Na2TlAs (P21/m), (010) surface, 9.1 Å film by optPBE-vdW -> ionization energy 3.46 eV